adsorbed CH₃C(CH)O on Ir(100) by rev-vdW-DF2 => Bader net charge Q_ads -0.50 e, adsorbate-induced work function change, one adsorbate per 1.19 nm² -0.70 eV, wavenumber of the stiffest harmonic adsorbate mode 3054 cm⁻¹
GeH₄ over fluorinated c-Y₂O₃(111) (bixbyite, 3.1 F_br per nm²), adsorbed without dissociation, 0.52/nm² by r²SCAN+rVV10 => sum of the net atomic Bader charges over the adsorbate 0.01 e, VL shift upon adsorption -0.18 eV